Simulation summary

When an InGaSb$_2$(100) [P-4m2] [zincblende (110)]/ZnSe(110) [F-43m] heterostructure is calculated with r2SCAN+rVV10 with HSE06 band edges, the valence-band offset (InGaSb$_2$ minus ZnSe) is 1.32 eV and the conduction-band offset (InGaSb$_2$ minus ZnSe) is -0.911 eV.

We ran r2SCAN+rVV10 on R-3c AlF3(10-14) on Fm-3m K2PtCl6(110) and found that its interface separation energy is 0.588 J m-2, its smallest cross-interface atomic separation is 2.43 Å and its interface dipole (ID) is 1.82 eV.

We ran HSE06 + SOC on the Cd$_{0.75}$Mg$_{0.25}$S$_{0.1875}$Te$_{0.8125}$/MgTe heterojunction, pseudomorphic on CdTe(001) and found that its conduction-band offset (MgTe minus Cd$_{0.75}$Mg$_{0.25}$S$_{0.1875}$Te$_{0.8125}$) is 1.01 eV, its valence-band offset (Cd$_{0.75}$Mg$_{0.25}$S$_{0.1875}$Te$_{0.8125}$ minus MgTe) is 0.459 eV, its theoretical band gap E$_g$ of Cd$_{0.75}$Mg$_{0.25}$S$_{0.1875}$Te$_{0.8125}$ is 1.47 eV and its theoretical band gap E$_g$ of MgTe is 2.93 eV.

We ran r2SCAN+rVV10 on an InSe(0001) [P-6m2]/WS$_2$(0001) [P6$_3$/mmc] junction and found that its interface separation energy is 0.241 J m-2, its smallest cross-interface atomic separation is 3.35 Å and its interface dipole (ID) is 0.0865 eV.

When P6/mmm MgB2(10-11) on Im-3m W(110) is calculated with r2SCAN+rVV10, the interface separation energy is 4.46 J m-2, the smallest cross-interface atomic separation is 2.23 Å and the work function of MgB$_2$ minus that of W is -1.36 eV.

We ran r2SCAN+rVV10 on 1L-HfSSe/1L-PtSTe and found that its binding energy E$_b$ is 14.6 meV/Å^2, its interfacial distance is 3.65 Å and its interfacial dipole shift is 0.193 eV.

When InAlSe3 [P61] is calculated with HSE06, the theoretical smallest direct gap is 2.72 eV and the theoretical E$_g$ (with SOC) is 2.58 eV.

When a Tm(0001) [P6$_3$/mmc]/Ru(0001) [P6$_3$/mmc] junction is calculated with r2SCAN+rVV10, the interface separation energy is 4.36 J m-2, the smallest cross-interface atomic separation is 2.53 Å and the work function of Tm minus that of Ru is -1.75 eV.

We ran r2SCAN+rVV10 on a KO(110) [Cmce]/SrO(100) [Fm-3m] junction and found that its interface separation energy is 0.457 J m-2, its smallest cross-interface atomic separation is 2.55 Å and its interface dipole (ID) is -0.740 eV.

When 1L-HfSeS/1L-W$_{0.75}$Mo$_{0.25}$Te$_2$ is calculated with r2SCAN+rVV10 with HSE06 band edges (remark: unreliable, as it has next to no gap; this method failed a lab check: barrier for holes), the valence-band offset (W0.75Mo0.25Te2 minus HfSeS) is 1.23 eV.

When a TiAl$_3$(001) [I4/mmm]/BaTiO$_3$(110) [P4mm] junction is calculated with r2SCAN+rVV10 (remark: this method failed a lab check: work of separation), the interface separation energy is 2.00 J m-2.

When TiSi(001) [Pnma]/CdSe(110) [F-43m] is calculated with r2SCAN+rVV10 with HSE06 band edges (remark: this method failed a lab check: a barrier's change between two metals on one substrate), the Schottky barrier Φ$_n$ is -0.207 eV and the Schottky barrier Φ$_p$ is 1.60 eV.

We ran r2SCAN+rVV10 on a CuInTe$_2$(001) [I-42d]/BaTiO$_3$(100) [P4mm] junction and found that its interface separation energy is 0.351 J m-2, its smallest cross-interface atomic separation is 2.14 Å and its interface dipole (ID) is 2.72 eV.

We ran r2SCAN+rVV10 on an In(001) [I4/mmm]/Mo$_3$Ga(100) [Pm-3n] junction and found that its interface separation energy is 2.72 J m-2, its smallest cross-interface atomic separation is 2.66 Å and its work function of In minus that of Mo$_3$Ga is -0.211 eV.

When a Ba$_2$NF(0001) [R-3m]/Al$_2$O$_3$(0001) [R-3c] junction is calculated with r2SCAN+rVV10, the interface separation energy is 1.53 J m-2, the smallest cross-interface atomic separation is 1.72 Å and the interface dipole (ID) is -0.567 eV.

When a SrZn$_2$P$_2$(0001) [P-3m1]/GaAs(111)B [F-43m] heterostructure is calculated with r2SCAN+rVV10 with HSE06 band edges, the valence-band offset (SrZn$_2$P$_2$ minus GaAs) is -0.232 eV and the conduction-band offset (SrZn$_2$P$_2$ minus GaAs) is -0.0921 eV.

We ran r2SCAN+rVV10 on a TiTe$_2$(0001) [P-3m1]/Cd(0001) [P6$_3$/mmc] junction and found that its interface separation energy is 0.644 J m-2, its smallest cross-interface atomic separation is 3.05 Å and its work function of TiTe$_2$ minus that of Cd is 1.34 eV.

When monolayer WS2 on Mo(111) is calculated with r2SCAN+rVV10, the work of separation without relaxation is 1.55 J m-2, the vertical separation d$_z$ at the interface is 2.00 Å, the work function Φ of the contact is 4.00 eV and the VL shift on addition of the two-dimensional layer is 0.478 eV.

We ran r2SCAN+rVV10 with HSE06 band edges on Mg(10-11) [P6$_3$/mmc]/MnO$_2$(110) [P4$_2$/mnm] (remark: this method failed a lab check: a barrier's change between two metals on one substrate) and found that its Schottky barrier Φ$_n$ is 0.0507 eV and its Schottky barrier Φ$_p$ is 1.72 eV.

We ran r2SCAN on Au deposited on SiGe(110) and found that its areal energy density of the interface is 0.562 J m-2.

We ran r2SCAN+rVV10 on Fm-3m Pd(100) on Fm-3m Ca(100) and found that its interface separation energy is 3.28 J m-2, its smallest cross-interface atomic separation is 2.80 Å and its work function of Pd minus that of Ca is 2.33 eV.

When amorphous HfO$_2$ covered by Be$_3$Zn is calculated with r2SCAN (remark: a learned potential made the glass), the work function Φ of the detached electrode is 4.09 eV and the ideal work of separation with unrelaxed surfaces is 3.02 J m-2.

When amorphous ZrO$_2$ covered by BiNb is calculated with r2SCAN with HSE06 band edges (remark: a learned potential made the glass; doubtful), the Schottky barrier Φ$_p$ is 3.55 eV.

When Zr(0001) on top of Ta$_2$C(01−12) (anti-CdI2 type) is calculated with r2SCAN+rVV10, the work of interfacial separation per unit area is 4.05 J m-2, the metal–substrate work of adhesion W$_a$ (not exceeding 2σ_metal) is 3.90 J m-2, the contact angle is 0 deg and the film–substrate separation is 1.84 Å.

We ran r2SCAN+rVV10 with HSE06 band edges on P-3m1 NiTe2(0001) on P213 OsSi(100) (remark: this method failed a lab check: a barrier's change between two metals on one substrate) and found that its Schottky barrier Φ$_n$ is 0.703 eV and its Schottky barrier Φ$_p$ is 0.0916 eV.

When a BiOF(001) [P4/nmm]/Ca$_3$BN$_3$(110) [P4/mmm] heterostructure is calculated with r2SCAN+rVV10 with HSE06 band edges, the valence-band offset (BiOF minus Ca$_3$BN$_3$) is -3.20 eV and the conduction-band offset (BiOF minus Ca$_3$BN$_3$) is -0.287 eV.

We ran r2SCAN+rVV10 on Fdd2 Ag2O3(110) on P63/m Si3N4(10-10) and found that its interface separation energy is 2.99 J m-2, its smallest cross-interface atomic separation is 1.29 Å and its interface dipole (ID) is 0.337 eV.

When an YZn(110) [Pm-3m]/C(110) [Fd-3m] junction, fit 4 is calculated with r2SCAN+rVV10, the smallest cross-interface atomic separation is 2.06 Å.

We ran r2SCAN+rVV10 on a Sr$_2$Ta$_2$O$_7$(010) [Cmcm]/Ba$_2$SnO$_4$(001) [I4/mmm] junction, fit 2 and found that its interface separation energy is 1.07 J m-2, its smallest cross-interface atomic separation is 2.36 Å and its interface dipole (ID) is 0.796 eV.

When a Zr$_2$Si(101) [I4/mcm]/Cu(110) [Fm-3m] junction, fit 4 is calculated with r2SCAN+rVV10, the interface separation energy is 3.26 J m-2, the smallest cross-interface atomic separation is 2.34 Å and the work function of Zr$_2$Si minus that of Cu is -1.26 eV.

When a NbB$_2$(11-20) [P6/mmm]/SiO$_2$(10-10) [P3$_2$21] junction is calculated with r2SCAN+rVV10, the smallest cross-interface atomic separation is 1.49 Å.

When a BaS(100) [Fm-3m]/InP(110) [F-43m] junction is calculated with r2SCAN+rVV10, the interface separation energy is 0.422 J m-2, the smallest cross-interface atomic separation is 2.59 Å and the interface dipole (ID) is -1.54 eV.